{"formula": "Ir3Au2", "sg": "R-3m", "case": "(01-12) surface", "xc": "r²SCAN", "surface energy [J/m²]": 1.6}
{"formula": "SnV2C MAX phase", "xc": "r²SCAN", "magnetic moment [μB per atom]": 0.0}
{"formula": "NaSn3Te4", "sg": "Cmmm", "xc": "r²SCAN+rVV10", "density [g/cm³]": 6.01, "energy above competing phases [meV/atom]": 10, "cohesive energy [eV/atom]": 3.13, "states at Fermi level [per eV per atom]": 0.43}
{"formula": "RhBe", "sg": "Pm-3m", "case": "(110) surface", "xc": "PBEsol", "work function [eV]": 5.0}
{"formula": "(010)-oriented monoclinic MgNa2SiO4 surface", "sg": "Pc, monoclinic", "xc": "r²SCAN", "surface energy [J/m²]": 0.9}
{"formula": "trigonal Al4ZrC4", "sg": "P-3m1, trigonal", "xc": "phonons alone in PBEsol, at 300 K", "mean free path of electrons at 300 K [nm]": 9.0}
{"formula": "LuB2C2", "sg": "P4/mbm", "xc": "r²SCAN", "formation energy [eV per atom]": -0.5}
{"formula": "tetragonal ZnPd3", "sg": "P4/mmm, tetragonal", "xc": "r²SCAN, from the optical spectrum", "plasma energy of the free electrons [eV]": 5.95}